Computed values

* stage-1 RbC8, -2.25% [010] uniaxial strain, lateral dimensions fixed: PET-OMAD-S (machine-learned potential) energy relative to the unstrained structure 12.77 meV/atom, uniaxial normal stress (compression negative) -13.82 GPa